Computed values

transition-state theory on CCSD(T)//PBE0-D3(BJ) gives the gas-phase reaction Si5H12 + NH3 → Si(SiH3)3(NH2) + SiH4 (remark: not checked against measurements; the barrier from the reactants' complex may be much higher) a log10 of the rate per molecule in s⁻¹ under 100 Pa of the co-reactant (200 °C) of -16.1, a log10 of the rate per molecule in s⁻¹ under 100 Pa of the co-reactant (300 °C) of -12.6 and a log10 of the rate per molecule in s⁻¹ under 100 Pa of the co-reactant (400 °C) of -10.1.
transition-state theory on ωB97M-V//PBE0-D3(BJ) gives the gas-phase reaction SnMe4 + HF → SnMe3F + CH4 (remark: not checked against measurements; the barrier from the reactants' complex may be much higher) a log10 of the rate per molecule in s⁻¹ under 100 Pa of the co-reactant (200 °C) of -6.0, a log10 of the rate per molecule in s⁻¹ under 100 Pa of the co-reactant (300 °C) of -4.4 and a log10 of the rate per molecule in s⁻¹ under 100 Pa of the co-reactant (400 °C) of -3.2.
transition-state theory on ωB97M(2)//PBE0-D3(BJ) gives the gas-phase reaction Zn(OiPr)2 + H2O → Zn(OH)(OiPr) + iPrOH (remark: not checked against measurements; the saddle lies below the separated products; the reactants first form a complex; the barrier from the reactants' complex may be much higher) a log10 of the rate per molecule in s⁻¹ under 100 Pa of the co-reactant (200 °C) of 3.8, a log10 of the rate per molecule in s⁻¹ under 100 Pa of the co-reactant (300 °C) of 3.5 and a log10 of the rate per molecule in s⁻¹ under 100 Pa of the co-reactant (400 °C) of 3.3.
transition-state theory on r²SCAN-D4//PBE0-D3(BJ) gives the gas-phase reaction WO2Cl2 + NH3 → WO2Cl(NH2) + HCl (remark: not checked against measurements; the barrier from the reactants' complex may be much higher) a log10 of the rate per molecule in s⁻¹ under 100 Pa of the co-reactant (200 °C) of -3.1, a log10 of the rate per molecule in s⁻¹ under 100 Pa of the co-reactant (300 °C) of -2.1 and a log10 of the rate per molecule in s⁻¹ under 100 Pa of the co-reactant (400 °C) of -1.3.
transition-state theory on ωB97M(2)//PBE0-D3(BJ) predicts that the gas-phase reaction MoCpMe(CO)3 + NH3 → MoMe(NH2)(CO)3 + CpH (remark: not checked against measurements; the saddle lies below the separated products; the barrier from the reactants' complex may be much higher) has a log10 of the rate per molecule in s⁻¹ under 100 Pa of the co-reactant (200 °C) of -23.2, a log10 of the rate per molecule in s⁻¹ under 100 Pa of the co-reactant (300 °C) of -18.6 and a log10 of the rate per molecule in s⁻¹ under 100 Pa of the co-reactant (400 °C) of -15.4.
transition-state theory on CCSD(T)//PBE0-D3(BJ) predicts that the gas-phase reaction Mo(OMe)6 + H2O → Mo(OH)(OMe)5 + MeOH (remark: not checked against measurements; the barrier from the reactants' complex may be much higher) has a log10 of the rate per molecule in s⁻¹ under 100 Pa of the co-reactant (200 °C) of -5.5, a log10 of the rate per molecule in s⁻¹ under 100 Pa of the co-reactant (300 °C) of -4.3 and a log10 of the rate per molecule in s⁻¹ under 100 Pa of the co-reactant (400 °C) of -3.4.
transition-state theory on ωB97M(2)//PBE0-D3(BJ) predicts that the gas-phase reaction VCl4 + HF → VFCl3 + HCl (remark: not checked against measurements; the barrier from the reactants' complex may be much higher) has a log10 of the rate per molecule in s⁻¹ under 100 Pa of the co-reactant (200 °C) of -2.4, a log10 of the rate per molecule in s⁻¹ under 100 Pa of the co-reactant (300 °C) of -1.4 and a log10 of the rate per molecule in s⁻¹ under 100 Pa of the co-reactant (400 °C) of -0.7.
transition-state theory on PBE0-D3(BJ) predicts that the gas-phase reaction MoCl4(thf)2 + SiH4 → MoHCl3(thf)2 + SiH3Cl (thf: tetrahydrofuran) (remark: not checked against measurements; oxidative addition wasn't searched) has a log10 of the rate per molecule in s⁻¹ under 100 Pa of the co-reactant (200 °C) of -6.3, a log10 of the rate per molecule in s⁻¹ under 100 Pa of the co-reactant (300 °C) of -4.8 and a log10 of the rate per molecule in s⁻¹ under 100 Pa of the co-reactant (400 °C) of -3.7.
transition-state theory on ωB97M-V//PBE0-D3(BJ) predicts that the gas-phase reaction TiCp2Cl2 + H2O → TiCp2Cl(OH) + HCl (remark: not checked against measurements; the barrier from the reactants' complex may be much higher) has a log10 of the rate per molecule in s⁻¹ under 100 Pa of the co-reactant (200 °C) of -8.3, a log10 of the rate per molecule in s⁻¹ under 100 Pa of the co-reactant (300 °C) of -6.5 and a log10 of the rate per molecule in s⁻¹ under 100 Pa of the co-reactant (400 °C) of -5.3.
transition-state theory on PBE0-D3(BJ)//ωB97M-V predicts that the gas-phase reaction Ru(hfac)2(CO)2 + H2 → RuH(hfac)(CO)2 + Hhfac (hfac: hexafluoroacetylacetonato) (remark: not checked against measurements; oxidative addition wasn't searched) has a log10 of the rate per molecule in s⁻¹ under 100 Pa of the co-reactant (200 °C) of -3.4, a log10 of the rate per molecule in s⁻¹ under 100 Pa of the co-reactant (300 °C) of -2.2 and a log10 of the rate per molecule in s⁻¹ under 100 Pa of the co-reactant (400 °C) of -1.3.
transition-state theory on r²SCAN-D4//PBE0-D3(BJ) gives the gas-phase reaction Hf(NMe2)4 + NH3 → Hf(NH2)(NMe2)3 + HNMe2 (remark: not checked against measurements; the saddle lies below the separated products; the barrier from the reactants' complex may be much higher) a log10 of the rate per molecule in s⁻¹ under 100 Pa of the co-reactant (200 °C) of 0.6, a log10 of the rate per molecule in s⁻¹ under 100 Pa of the co-reactant (300 °C) of 0.8 and a log10 of the rate per molecule in s⁻¹ under 100 Pa of the co-reactant (400 °C) of 1.0.
transition-state theory on ωB97M-V//PBE0-D3(BJ) gives the gas-phase reaction Sn(OMe)4 + H2S → Sn(OMe)3(SH) + MeOH (remark: not checked against measurements; the reactants first form a complex; the barrier from the reactants' complex may be much higher) a log10 of the rate per molecule in s⁻¹ under 100 Pa of the co-reactant (200 °C) of 1.7, a log10 of the rate per molecule in s⁻¹ under 100 Pa of the co-reactant (300 °C) of 1.8 and a log10 of the rate per molecule in s⁻¹ under 100 Pa of the co-reactant (400 °C) of 1.9.
transition-state theory on ωB97M-V gives the gas-phase reaction CoCl2(tmeda) + H2 → CoHCl(tmeda) + HCl (tmeda: tetramethylethylenediamine) (remark: not checked against measurements; the saddle lies below the separated products; oxidative addition wasn't searched) a log10 of the rate per molecule in s⁻¹ under 100 Pa of the co-reactant (200 °C) of -9.8, a log10 of the rate per molecule in s⁻¹ under 100 Pa of the co-reactant (300 °C) of -7.4 and a log10 of the rate per molecule in s⁻¹ under 100 Pa of the co-reactant (400 °C) of -5.7.
transition-state theory on r²SCAN-D4//PBE0-D3(BJ) gives the gas-phase reaction Se(OMe)2 + H2O → Se(OH)(OMe) + MeOH (remark: not checked against measurements; the barrier from the reactants' complex may be much higher) a log10 of the rate per molecule in s⁻¹ under 100 Pa of the co-reactant (200 °C) of -8.3, a log10 of the rate per molecule in s⁻¹ under 100 Pa of the co-reactant (300 °C) of -6.5 and a log10 of the rate per molecule in s⁻¹ under 100 Pa of the co-reactant (400 °C) of -5.1.
transition-state theory on CCSD(T)//PBE0-D3(BJ) gives the gas-phase reaction GeH4 + NH3 → GeH3(NH2) + H2 (remark: not checked against measurements; the barrier from the reactants' complex may be much higher) a log10 of the rate per molecule in s⁻¹ under 100 Pa of the co-reactant (200 °C) of -21.0, a log10 of the rate per molecule in s⁻¹ under 100 Pa of the co-reactant (300 °C) of -16.6 and a log10 of the rate per molecule in s⁻¹ under 100 Pa of the co-reactant (400 °C) of -13.5.
transition-state theory on ωB97M-V//PBE0-D3(BJ) predicts that the gas-phase reaction SnEt4 + H2S → SnEt3(SH) + C2H6 (remark: not checked against measurements; the barrier from the reactants' complex may be much higher) has a log10 of the rate per molecule in s⁻¹ under 100 Pa of the co-reactant (200 °C) of -13.1, a log10 of the rate per molecule in s⁻¹ under 100 Pa of the co-reactant (300 °C) of -10.4 and a log10 of the rate per molecule in s⁻¹ under 100 Pa of the co-reactant (400 °C) of -8.4.
transition-state theory on PBE0-D3(BJ) predicts that the gas-phase reaction W(NtBu)2(NMe2)2 + SiH4 → W(NtBu)2H(NMe2) + SiH3(NMe2) (remark: not checked against measurements; a lower saddle may have been missed) has a log10 of the rate per molecule in s⁻¹ under 100 Pa of the co-reactant (200 °C) of -4.1, a log10 of the rate per molecule in s⁻¹ under 100 Pa of the co-reactant (300 °C) of -3.2 and a log10 of the rate per molecule in s⁻¹ under 100 Pa of the co-reactant (400 °C) of -2.5.
transition-state theory on CCSD(T)//PBE0-D3(BJ) gives the gas-phase reaction In(dmap) + H2O → In(OH) + Hdmap (dmap: 1-dimethylamino-2-propoxo) (remark: not checked against measurements; the saddle lies below the separated products; the reactants first form a complex; the barrier from the reactants' complex may be much higher) a log10 of the rate per molecule in s⁻¹ under 100 Pa of the co-reactant (200 °C) of 3.6, a log10 of the rate per molecule in s⁻¹ under 100 Pa of the co-reactant (300 °C) of 4.3 and a log10 of the rate per molecule in s⁻¹ under 100 Pa of the co-reactant (400 °C) of 4.5.
transition-state theory on CCSD(T)//PBE0-D3(BJ) gives the gas-phase reaction SiI4 + H2S → SiI3(SH) + HI (remark: not checked against measurements; the barrier from the reactants' complex may be much higher) a log10 of the rate per molecule in s⁻¹ under 100 Pa of the co-reactant (200 °C) of -12.6, a log10 of the rate per molecule in s⁻¹ under 100 Pa of the co-reactant (300 °C) of -9.8 and a log10 of the rate per molecule in s⁻¹ under 100 Pa of the co-reactant (400 °C) of -7.9.
transition-state theory on r²SCAN-D4//PBE0-D3(BJ) gives the gas-phase reaction SiMe3(NEt2) + H2O → SiMe3(OH) + HNEt2 (remark: not checked against measurements; the barrier from the reactants' complex may be much higher) a log10 of the rate per molecule in s⁻¹ under 100 Pa of the co-reactant (200 °C) of -6.9, a log10 of the rate per molecule in s⁻¹ under 100 Pa of the co-reactant (300 °C) of -5.3 and a log10 of the rate per molecule in s⁻¹ under 100 Pa of the co-reactant (400 °C) of -4.3.
transition-state theory on ωB97M-V//PBE0-D3(BJ) gives the gas-phase reaction PH2(tBu) + HF → PH(tBu)F + H2 (remark: not checked against measurements; the barrier from the reactants' complex may be much higher) a log10 of the rate per molecule in s⁻¹ under 100 Pa of the co-reactant (200 °C) of -22.8, a log10 of the rate per molecule in s⁻¹ under 100 Pa of the co-reactant (300 °C) of -18.3 and a log10 of the rate per molecule in s⁻¹ under 100 Pa of the co-reactant (400 °C) of -15.1.
transition-state theory on CCSD(T)//PBE0-D3(BJ) predicts that the gas-phase reaction Si2Cl6 + NH3 → Si(SiCl3)Cl2(NH2) + HCl (remark: not checked against measurements; the barrier from the reactants' complex may be much higher) has a log10 of the rate per molecule in s⁻¹ under 100 Pa of the co-reactant (200 °C) of -2.9, a log10 of the rate per molecule in s⁻¹ under 100 Pa of the co-reactant (300 °C) of -1.9 and a log10 of the rate per molecule in s⁻¹ under 100 Pa of the co-reactant (400 °C) of -1.2.
transition-state theory on ωB97M-V//PBE0-D3(BJ) predicts that the gas-phase reaction Co(EtCp)2 + H2 → Co(EtCp)H + EtCpH (remark: not checked against measurements; a ground state's spin is unsure; the products need a change of spin; oxidative addition wasn't searched) has a log10 of the rate per molecule in s⁻¹ under 100 Pa of the co-reactant (200 °C) of -13.0, a log10 of the rate per molecule in s⁻¹ under 100 Pa of the co-reactant (300 °C) of -10.1 and a log10 of the rate per molecule in s⁻¹ under 100 Pa of the co-reactant (400 °C) of -8.0.
transition-state theory on ωB97M-V//PBE0-D3(BJ) predicts that the gas-phase reaction SiHMe3 + H2O → SiHMe2(OH) + CH4 (remark: not checked against measurements; the barrier from the reactants' complex may be much higher) has a log10 of the rate per molecule in s⁻¹ under 100 Pa of the co-reactant (200 °C) of -18.3, a log10 of the rate per molecule in s⁻¹ under 100 Pa of the co-reactant (300 °C) of -14.6 and a log10 of the rate per molecule in s⁻¹ under 100 Pa of the co-reactant (400 °C) of -12.0.
transition-state theory on CCSD(T)//PBE0-D3(BJ) gives the gas-phase reaction MoF5 + NH3 → MoF4(NH2) + HF (remark: not checked against measurements; the reactants first form a complex; the barrier from the reactants' complex may be much higher) a log10 of the rate per molecule in s⁻¹ under 100 Pa of the co-reactant (200 °C) of 2.7, a log10 of the rate per molecule in s⁻¹ under 100 Pa of the co-reactant (300 °C) of 2.6 and a log10 of the rate per molecule in s⁻¹ under 100 Pa of the co-reactant (400 °C) of 2.5.
transition-state theory on ωB97M(2)//PBE0-D3(BJ) predicts that the gas-phase reaction Ru(thd)2(CO)2 + NH3 → Ru(NH2)(thd)(CO)2 + Hthd (thd: 2,2,6,6-tetramethyl-3,5-heptanedionato) (remark: not checked against measurements; the saddle lies below the separated products; the barrier from the reactants' complex may be much higher) has a log10 of the rate per molecule in s⁻¹ under 100 Pa of the co-reactant (200 °C) of -13.5, a log10 of the rate per molecule in s⁻¹ under 100 Pa of the co-reactant (300 °C) of -10.7 and a log10 of the rate per molecule in s⁻¹ under 100 Pa of the co-reactant (400 °C) of -8.8.
transition-state theory on PBE0-D3(BJ) gives the gas-phase reaction Rh(thd)3 + NH3 → Rh(NH2)(thd)2 + Hthd (thd: 2,2,6,6-tetramethyl-3,5-heptanedionato) (remark: not checked against measurements; the saddle lies below the separated products; a lower saddle may have been missed; the barrier from the reactants' complex may be much higher) a log10 of the rate per molecule in s⁻¹ under 100 Pa of the co-reactant (200 °C) of -10.5, a log10 of the rate per molecule in s⁻¹ under 100 Pa of the co-reactant (300 °C) of -8.2 and a log10 of the rate per molecule in s⁻¹ under 100 Pa of the co-reactant (400 °C) of -6.6.
transition-state theory on CCSD(T)//PBE0-D3(BJ) gives the gas-phase reaction Si3H8 + NH3 → SiH(SiH3)2(NH2) + H2 (remark: not checked against measurements; the barrier from the reactants' complex may be much higher) a log10 of the rate per molecule in s⁻¹ under 100 Pa of the co-reactant (200 °C) of -16.1, a log10 of the rate per molecule in s⁻¹ under 100 Pa of the co-reactant (300 °C) of -12.8 and a log10 of the rate per molecule in s⁻¹ under 100 Pa of the co-reactant (400 °C) of -10.5.
transition-state theory on r²SCAN-D4//PBE0-D3(BJ) gives the gas-phase reaction Ge(NEt2)4 + NH3 → Ge(NH2)(NEt2)3 + HNEt2 (remark: not checked against measurements; the barrier from the reactants' complex may be much higher) a log10 of the rate per molecule in s⁻¹ under 100 Pa of the co-reactant (200 °C) of -12.9, a log10 of the rate per molecule in s⁻¹ under 100 Pa of the co-reactant (300 °C) of -10.4 and a log10 of the rate per molecule in s⁻¹ under 100 Pa of the co-reactant (400 °C) of -8.5.
transition-state theory on PBE0-D3(BJ) gives the gas-phase reaction Rh(allyl)(chd) + H2 → RhH(chd) + propene (chd: 1,3-cyclohexadiene) (remark: not checked against measurements; a lower saddle may have been missed; oxidative addition wasn't searched) a log10 of the rate per molecule in s⁻¹ under 100 Pa of the co-reactant (200 °C) of -12.8, a log10 of the rate per molecule in s⁻¹ under 100 Pa of the co-reactant (300 °C) of -9.9 and a log10 of the rate per molecule in s⁻¹ under 100 Pa of the co-reactant (400 °C) of -7.8.
transition-state theory on ωB97M(2)//PBE0-D3(BJ) gives the gas-phase reaction Rh(acac)3 + H2O → Rh(OH)(acac)2 + Hacac (acac: acetylacetonato) (remark: not checked against measurements; the saddle lies below the separated products; a lower saddle may have been missed; the barrier from the reactants' complex may be much higher) a log10 of the rate per molecule in s⁻¹ under 100 Pa of the co-reactant (200 °C) of -9.1, a log10 of the rate per molecule in s⁻¹ under 100 Pa of the co-reactant (300 °C) of -6.9 and a log10 of the rate per molecule in s⁻¹ under 100 Pa of the co-reactant (400 °C) of -5.4.
transition-state theory on ωB97M-V//PBE0-D3(BJ) gives the gas-phase reaction Nb(OEt)5 + H2 → NbH(OEt)4 + EtOH (remark: not checked against measurements; the saddle lies below the separated products) a log10 of the rate per molecule in s⁻¹ under 100 Pa of the co-reactant (200 °C) of -8.9, a log10 of the rate per molecule in s⁻¹ under 100 Pa of the co-reactant (300 °C) of -6.8 and a log10 of the rate per molecule in s⁻¹ under 100 Pa of the co-reactant (400 °C) of -5.3.